DFT results

| formula | case | theory | remark | result |
|---|---|---|---|---|
| non-crystalline In-Zn oxide of metal composition In:Zn = 5:1 | In atom (bonded to 5 O; 3.66 Å from the defect) at an O vacancy with one H 3.7 Å away (charge -1; as H on metal; the missing O was bonded to 3 In; the metals nearest to the vacant site are In at 1.9 Å, In at 2.0 Å, In at 2.4 Å, In at 2.7 Å and Zn at 4.0 Å) | r²SCAN | such values missed their lab check, which had only other elements; a learned potential made the glass; the structure isn't a minimum in HSE06; it may ionize in a larger cell; metals trap two of the electrons, and in HSE06 such forms are almost never as stable as charge +1 | quadrupole coupling C_Q of ¹¹⁵In -219 MHz; field-gradient asymmetry η 0.14 |
| non-crystalline In-Zn oxide of metal composition In:Zn = 2:1 | In atom (bonded to 5 O; 3.98 Å from the defect) at an O vacancy holding one H (charge +1; as H on metal; the missing O was bonded to 3 In and 1 Zn; nearest metals Zn at 2.0 Å, In at 2.1 Å, In at 2.2 Å, In at 2.8 Å and In at 3.5 Å) | HSE06 on r2SCAN geometries | such values missed their lab check, which had only other elements; a learned potential made the glass; the sign means little, as η is near 1 | quadrupole coupling C_Q of ¹¹⁵In 113 MHz |
| non-crystalline In-Ga oxide of metal composition In:Ga = 1:1 | In atom (bonded to 5 O; 3.96 Å from the defect) at an O vacancy (charge 0; the missing O was bonded to 3 Ga; nearest metals Ga at 1.5 Å, Ga at 1.6 Å, Ga at 2.4 Å, In at 3.4 Å and Ga at 3.4 Å) | r²SCAN | such values missed their lab check, which had only other elements; a learned potential made the glass; the sign means little, as η is near 1 | quadrupole coupling C_Q of ¹¹⁵In 193 MHz; field-gradient asymmetry η 0.93 |
| amorphous phase of In-Ga-Zn-O with 10:1:1 cation stoichiometry | In atom (bonded to 6 O at 2.12 to 2.27 Å), defect-free, quenched sample 6 | r²SCAN | such values missed their lab check, which had only other elements; a learned potential made the glass | quadrupole coupling C_Q of ¹¹⁵In 184 MHz; field-gradient asymmetry η 0.64 |
| amorphous In-Ga oxide (In:Ga = 2:1) | In atom (bonded to 6 O at 2.15 to 2.52 Å), defect-free, quenched sample 3 | HSE06 on r2SCAN geometries | such values missed their lab check, which had only other elements; a learned potential made the glass; the sign means little, as η is near 1 | quadrupole coupling C_Q of ¹¹⁵In 143 MHz |